SrBaSeSO$_8$ in P3m1, no. 156 | HSE06 hybrid DFT (remark: doubtful: it includes the strain energy of another functional's geometry) | enthalpy of mixing ΔH$_{mix}$ from the P$\bar{3}$m1 end members BaSrS$_2$O$_8$ and BaSrSe$_2$O$_8$ 5.837 meV/atom